Simulation summary

| crystal | space group | functional | remark | result |
|---|---|---|---|---|
| monoclinic ordered Ga$_{0.25}$Sc$_{0.5}$Al$_{0.25}$N | Pm | DFT-PBE | - | harmonic average of the effective mass of holes over crystal directions 1.708 m₀ |
| rhombohedral AlInO$_{3}$ | R3c | vdW-DF | doubtful | harmonic average of the effective mass of holes over crystal directions 2.881 m₀ |
| trigonal sodium tellurite | P-3 | SCAN | - | harmonic average of the effective mass of holes over crystal directions 2.733 m₀ |
| monoclinic ordered Sn$_{0.2}$Si$_{0.3}$Ge$_{0.5}$ | C2 | DFT-PBEsol | - | harmonic average of the effective mass of holes over crystal directions 0.083 m₀ |
| tetragonal ordered CsAuI$_{2.5}$Cl$_{0.5}$ | I4mm | DFT-PBE | - | harmonic average of the effective mass of holes over crystal directions 0.248 m₀; E$_{mix}$ (ref. CsAuCl$_{3}$ and CsAuI$_{3}$, both I4/mmm) 0.879 meV per atom |
| monoclinic PtSnS$_{2}$Se$_{2}$ | Pm | r2SCAN+rVV10 | - | harmonic average of the effective mass of holes over crystal directions 0.331 m₀ |
| monoclinic ordered GaIn$_{0.5}$Al$_{0.5}$O$_{3}$ | Cm | DFT-PBE | doubtful | harmonic average of the effective mass of holes over crystal directions 3.735 m₀ |
| orthorhombic Nb$_{2}$Pb$_{4}$AlScO$_{12}$ | Amm2 | DFT-PBE | doubtful | harmonic average of the effective mass of holes over crystal directions 0.534 m₀ |
| triclinic ordered MgSn$_{0.25}$Ge$_{0.25}$Si$_{0.5}$N$_{2}$ | P1 | DFT (LDA) | - | harmonic average of the effective mass of holes over crystal directions 1.719 m₀ |
| rhombohedral Al$_{2}$GaScO$_{6}$ | R3 | DFT-PBEsol | doubtful | harmonic average of the effective mass of holes over crystal directions 1.121 m₀ |
| Cu3NbSe3S | R3m | DFT-PBE | - | harmonic average of the effective mass of holes over crystal directions 0.647 m₀; Hill-averaged shear modulus G$_{H}$ 23.21 GPa; Hill-averaged Young's modulus 57.18 GPa; highest Γ-point phonon frequency of the simulation cell 403.6 cm⁻¹; E$_{mix}$ (ref. Cu$_{3}$NbS$_{4}$ and Cu$_{3}$NbSe$_{4}$, both P-43m) -2.287 meV per atom; VRH Poisson's ratio 0.232 |
| monoclinic ZnMg$_{2}$Cl$_{6}$ | C2/m | PBE+D3(BJ) | doubtful | harmonic average of the effective mass of holes over crystal directions 2.283 m₀ |
| In2Al3Ga3As8 | C2 | SCAN | - | harmonic average of the effective mass of holes over crystal directions 0.145 m₀ |
| orthorhombic ordered Sn$_{0.25}$Si$_{0.25}$Ge$_{0.5}$O$_{2}$ | Immm | DFT-PBEsol | - | harmonic average of the effective mass of holes over crystal directions 1.327 m₀; Hill-averaged shear modulus G$_{H}$ 116.8 GPa; Hill-averaged Young's modulus 298.1 GPa; highest Γ-point phonon frequency of the simulation cell 849.7 cm⁻¹; E$_{mix}$ (ref. SnGeO$_{4}$ and SiGeO$_{4}$, both Cmmm) 36.09 meV per atom |
| monoclinic InGaO3 | C2/m | DFT-PBE | doubtful | harmonic average of the effective mass of holes over crystal directions 0.567 m₀ |
| CdI2-type platinum dioxide | - | DFT-PBEsol | - | harmonic average of the effective mass of holes over crystal directions 2.323 m₀ |
| cubic SnTlCsCl$_{6}$ | F-43m | DFT-PBEsol | doubtful | harmonic average of the effective mass of holes over crystal directions 1.582 m₀ |
| Hf2S3Se | Cm | PBE+D3(BJ) | - | harmonic average of the effective mass of holes over crystal directions 0.389 m₀ |
| cubic ordered Na$_{0.75}$Li$_{0.25}$H | Pm-3m | DFT-PBEsol | - | harmonic average of the effective mass of holes over crystal directions 0.959 m₀; Hill-averaged shear modulus G$_{H}$ 23.68 GPa; Hill-averaged Young's modulus 55.02 GPa; highest Γ-point phonon frequency of the simulation cell 913.9 cm⁻¹ |
| orthorhombic ordered AlP$_{0.2}$Sb$_{0.8}$ | Imm2 | DFT-PBEsol | - | harmonic average of the effective mass of holes over crystal directions 0.295 m₀ |
| monoclinic ordered In$_{0.5}$Ga$_{0.5}$Se | C2/m | DFT-PBE | - | harmonic average of the effective mass of holes over crystal directions 0.264 m₀ |
| HfPtS2Se2 | Pm | r2SCAN+D3(BJ) | - | harmonic average of the effective mass of holes over crystal directions 1.034 m₀ |
| triclinic Sn$_{2}$HfSiO$_{8}$ | P-1 | WC | - | harmonic average of the effective mass of holes over crystal directions 2.799 m₀ |
| rhombohedral PtCs$_{2}$Cl$_{3}$Br$_{3}$ | R3m | DFT-PBE | doubtful | harmonic average of the effective mass of holes over crystal directions 1.884 m₀ |